- SrCa2LaRu in P4/mmm: PBEsol resistivity times mean free path, ρλ (in the basal plane) 23.50 10⁻¹⁶ Ω m², resistivity times mean free path, ρλ (along c) 23.08 10⁻¹⁶ Ω m², Poisson's ratio (Hill average) 0.276, longitudinal speed of sound in a polycrystal 3.799 km/s, transverse speed of sound in a polycrystal 2.115 km/s, elastic Debye temperature 215.3 K
- PdInSb in P3m1: r²SCAN resistivity times mean free path, ρλ (in the basal plane) 8.087 10⁻¹⁶ Ω m², resistivity times mean free path, ρλ (along c) 15.53 10⁻¹⁶ Ω m²
- copper(II) oxide (CuO) in P4<sub>2</sub>/mmc: PBEsol resistivity times mean free path, ρλ (in the basal plane) 15.73 10⁻¹⁶ Ω m², resistivity times mean free path, ρλ (along c) 8.010 10⁻¹⁶ Ω m²
- Ta<sub>2</sub>MoGa in P4/mmm: PBEsol resistivity times mean free path, ρλ (in the basal plane) 9.979 10⁻¹⁶ Ω m², resistivity times mean free path, ρλ (along c) 12.25 10⁻¹⁶ Ω m², Poisson's ratio (Hill average) 0.314, longitudinal speed of sound in a polycrystal 4.938 km/s, transverse speed of sound in a polycrystal 2.572 km/s, elastic Debye temperature 338.4 K